When the Sr-Ca-Ag-Bi compound SrCaAgBi in F$\bar{4}$3m, No. 216 is calculated with r²SCAN+rVV10, the 4d orbital population per Ag atom (occupied states) is 9.9, the normalized first moment of the occupied Ag 4d projected density of states about the VBM is -5.03 eV, the 6s orbital population per Bi atom (occupied states) is 1.8, the normalized first moment of the occupied Bi 6s projected density of states about the VBM is -11.16 eV, the 6p orbital population per Bi atom (occupied states) is 4.7 and the normalized first moment of the occupied Bi 6p projected density of states about the VBM is -2.60 eV.
We ran DFT (r2SCAN) on La$_2$Ni$_3$AlSi$_4$ (lanthanum nickel aluminum silicide) in P$\bar{4}$m2, No. 115 and found that its 3p orbital population per Al atom (occupied states) is 2.2, its band center ε_3p − E$_F$ of occupied Al states is -4.50 eV, its 3p orbital population per Si atom (occupied states) is 3.0 and its band center ε_3p − E$_F$ of occupied Si states is -3.36 eV.
When the Y-In-Ga compound Y$_5$In$_2$Ga in Pbam, No. 55 is calculated with DFT (r2SCAN), the 4s orbital population per Ga atom (occupied states) is 1.2, the band center ε_4s − E$_F$ of occupied Ga states is -6.21 eV, the 4p orbital population per Ga atom (occupied states) is 2.5 and the band center ε_4p − E$_F$ of occupied Ga states is -1.59 eV.
When Sr3Ga10TiO20 in C2/m is calculated with DFT (r2SCAN), the 4s orbital population per Ga atom (occupied states) is 0.5, the normalized first moment of the occupied Ga 4s projected density of states about the VBM is -5.45 eV, the 4p orbital population per Ga atom (occupied states) is 0.8, the normalized first moment of the occupied Ga 4p projected density of states about the VBM is -3.20 eV, the 3d orbital population per Ti atom (occupied states) is 1.9 and the normalized first moment of the occupied Ti 3d projected density of states about the VBM is -3.01 eV.
When ZnTeI in C2/m, No. 12 is calculated with r²SCAN+rVV10, the 3d orbital population per Zn atom (occupied states) is 10, the normalized first moment of the occupied Zn 3d projected density of states about the VBM is -6.92 eV, the 5s orbital population per Te atom (occupied states) is 1.9, the normalized first moment of the occupied Te 5s projected density of states about the VBM is -11.04 eV, the 5p orbital population per Te atom (occupied states) is 4.5 and the normalized first moment of the occupied Te 5p projected density of states about the VBM is -2.45 eV.
We ran r²SCAN+rVV10 on tungsten tetrachloride oxide (WOCl$_4$) in I4, No. 79 and found that its 5d orbital population per W atom (occupied states) is 3.5, its normalized first moment of the occupied W 5d projected density of states about the VBM is -3.84 eV, its 2p orbital population per O atom (occupied states) is 4.6, its normalized first moment of the occupied O 2p projected density of states about the VBM is -3.82 eV, its 3p orbital population per Cl atom (occupied states) is 5.2 and its normalized first moment of the occupied Cl 3p projected density of states about the VBM is -1.56 eV.
When ScKP$_2$S$_6$ in Fdd2, No. 43 is calculated with r²SCAN+rVV10, the 3p orbital population per K atom (occupied states) is 6.0, the normalized first moment of the occupied K 3p projected density of states about the VBM is -12.32 eV, the 3d orbital population per Sc atom (occupied states) is 1.6, the 3p orbital population per P atom (occupied states) is 2.9, the 3p orbital population per S atom (occupied states) is 4.6 and the normalized first moment of the occupied S 3p projected density of states about the VBM is -1.90 eV.
When Ag2S in P4/nmm is calculated with r²SCAN+rVV10, the 4d orbital population per Ag atom (occupied states) is 9.8, the normalized first moment of the occupied Ag 4d projected density of states about the VBM is -4.12 eV, the 3p orbital population per S atom (occupied states) is 4.9 and the normalized first moment of the occupied S 3p projected density of states about the VBM is -3.47 eV.
We ran DFT (r2SCAN) on the La-Ni-Cu compound La$_3$NiCu$_2$ in Pnma, No. 62 and found that its 5d orbital population per La atom (occupied states) is 2.4, its band center ε_5d − E$_F$ of occupied La states is -1.73 eV, its 4f orbital population per La atom (occupied states) is 0.2, its band center ε_4f − E$_F$ of occupied La states is -1.58 eV, its 3d orbital population per Ni atom (occupied states) is 8.8 and its band center ε_3d − E$_F$ of occupied Ni states is -1.88 eV.
When Sr$_2$PtAs$_3$ (strontium platinum arsenide) in Fmmm, No. 69 is calculated with r²SCAN+rVV10, the 5d orbital population per Pt atom (occupied states) is 9.2, the band center ε_5d − E$_F$ of occupied Pt states is -3.38 eV, the 4s orbital population per As atom (occupied states) is 1.7, the band center ε_4s − E$_F$ of occupied As states is -11.15 eV, the 4p orbital population per As atom (occupied states) is 3.9 and the band center ε_4p − E$_F$ of occupied As states is -3.25 eV.
When the Pd-Pt-Bi compound PdPtBi$_6$ in C2/m, No. 12 is calculated with r²SCAN+rVV10, the 4d orbital population per Pd atom (occupied states) is 9.3, the band center ε_4d − E$_F$ of occupied Pd states is -3.61 eV, the 5d orbital population per Pt atom (occupied states) is 9.0, the band center ε_5d − E$_F$ of occupied Pt states is -3.75 eV, the 6s orbital population per Bi atom (occupied states) is 1.8 and the band center ε_6s − E$_F$ of occupied Bi states is -11.11 eV.
When the Ca-La-Ni-Pt compound Ca$_2$LaNi$_8$Pt in R$\bar{3}$m, No. 166 is calculated with DFT (r2SCAN), the 5d orbital population per Pt atom (occupied states) is 9.3 and the band center ε_5d − E$_F$ of occupied Pt states is -3.65 eV.
When Pt$_5$GeSb in P4/mmm, No. 123 is calculated with DFT (r2SCAN), the 5d orbital population per Pt atom (occupied states) is 9.0, the band center ε_5d − E$_F$ of occupied Pt states is -3.68 eV, the 4s orbital population per Ge atom (occupied states) is 1.5, the band center ε_4s − E$_F$ of occupied Ge states is -9.37 eV, the 4p orbital population per Ge atom (occupied states) is 2.7 and the band center ε_4p − E$_F$ of occupied Ge states is -5.43 eV.
When the Ru-Rh-Al compound RuRh$_4$Al$_5$ in P4/mmm, No. 123 is calculated with DFT (r2SCAN), the 4d orbital population per Ru atom (occupied states) is 7.7, the band center ε_4d − E$_F$ of occupied Ru states is -2.27 eV, the 4d orbital population per Rh atom (occupied states) is 8.5, the band center ε_4d − E$_F$ of occupied Rh states is -3.32 eV, the 3p orbital population per Al atom (occupied states) is 2.0 and the band center ε_3p − E$_F$ of occupied Al states is -4.45 eV.
We ran DFT (r2SCAN) on the La-Rh-Zn compound LaRhZn in P$\bar{6}$2m, No. 189 and found that its 5d orbital population per La atom (occupied states) is 2.4, its band center ε_5d − E$_F$ of occupied La states is -2.42 eV, its 4f orbital population per La atom (occupied states) is 0.2, its band center ε_4f − E$_F$ of occupied La states is -1.90 eV, its 4d orbital population per Rh atom (occupied states) is 8.5 and its band center ε_4d − E$_F$ of occupied Rh states is -2.29 eV.
When La$_8$CuSi$_2$ (lanthanum copper silicide) in C2/m, No. 12 is calculated with DFT (r2SCAN), the 3p orbital population per Si atom (occupied states) is 2.8 and the band center ε_3p − E$_F$ of occupied Si states is -2.08 eV.
We ran DFT (r2SCAN) on the Rh-Pt-Sn compound RhPt$_3$Sn$_4$ in P2/m, No. 10 and found that its 5p orbital population per Sn atom (occupied states) is 2.5 and its band center ε_5p − E$_F$ of occupied Sn states is -3.72 eV.
We ran r²SCAN+rVV10 on KSc$_5$Se$_8$ (potassium scandium selenide) in C2/m, No. 12 and found that its 3p orbital population per K atom (occupied states) is 6.0, its normalized first moment of the occupied K 3p projected density of states about the VBM is -14.02 eV, its 3d orbital population per Sc atom (occupied states) is 1.6, its 4p orbital population per Se atom (occupied states) is 4.8 and its normalized first moment of the occupied Se 4p projected density of states about the VBM is -2.20 eV.
When C$_7$H$_9$N in P4$_3$, No. 78 is calculated with r²SCAN+rVV10, the 2p orbital population per C atom (occupied states) is 2.9, the normalized first moment of the occupied C 2p projected density of states about the VBM is -4.56 eV, the 1s orbital population per H atom (occupied states) is 0.7, the normalized first moment of the occupied H 1s projected density of states about the VBM is -5.68 eV, the 2p orbital population per N atom (occupied states) is 4.2 and the normalized first moment of the occupied N 2p projected density of states about the VBM is -3.96 eV.
When zirconium(III) chloride (ZrCl$_3$) in C2/m, No. 12 is calculated with r²SCAN+rVV10, the 4d orbital population per Zr atom (occupied states) is 2.5, the normalized first moment of the occupied Zr 4d projected density of states about the VBM is -3.81 eV, the 3p orbital population per Cl atom (occupied states) is 5.3 and the normalized first moment of the occupied Cl 3p projected density of states about the VBM is -4.88 eV.
When the Ba-Mg-Zn compound Ba$_2$Mg$_5$Zn$_4$ in C2/m, No. 12 is calculated with DFT (r2SCAN), the 5p orbital population per Ba atom (occupied states) is 6.0, the band center ε_5p − E$_F$ of occupied Ba states is -14.09 eV, the 3d orbital population per Zn atom (occupied states) is 10 and the band center ε_3d − E$_F$ of occupied Zn states is -7.48 eV.
We ran DFT (r2SCAN) on SrTaO$_3$ (strontium tantalum oxide) in Imma, No. 74 and found that its 5d orbital population per Ta atom (occupied states) is 2.9, its band center ε_5d − E$_F$ of occupied Ta states is -6.01 eV, its 2p orbital population per O atom (occupied states) is 5.1 and its band center ε_2p − E$_F$ of occupied O states is -6.90 eV.
We ran DFT (r2SCAN) on the Mn-Co-Sn compound MnCoSn in Pmmn, No. 59 and found that its 5p orbital population per Sn atom (occupied states) is 3.1 and its band center ε_5p − E$_F$ of occupied Sn states is -3.76 eV.
When the Ni-Cu-Au-Zn compound Ni$_2$CuAuZn$_4$ in R$\bar{3}$m, No. 166 is calculated with DFT (r2SCAN), the 3d orbital population per Zn atom (occupied states) is 10 and the band center ε_3d − E$_F$ of occupied Zn states is -7.62 eV.